Simulation summary

When SnGeSi (Cm) ((001) plane strained biaxially by +1.6%, remaining dimensions unchanged) is calculated with GFN1-xTB (tight binding), the E_strain is 6.441 meV atom⁻¹ and the mean in-plane stress σ∥ (positive = tensile) is 2.393 GPa.

We ran LDA on KLaTi2O6 (P4/mmm) (+1% biaxial strain in the (001) plane) and found that its E_strain is 2.638 meV atom⁻¹ and its mean in-plane stress σ∥ (positive = tensile) is 3.933 GPa.

We ran PBEsol on gallium mononitride (GaN) (ε_[1-100] = +2.4%, uniaxial) and found that its E_strain is 5.681 meV atom⁻¹ and its tension-positive uniaxial stress is 6.867 GPa.

We ran r2SCAN on Hf5NbC6 (C2/m) (under biaxial strain of -1% in the (001) plane) (remark: doubtful) and found that its E_strain is 4.750 meV atom⁻¹.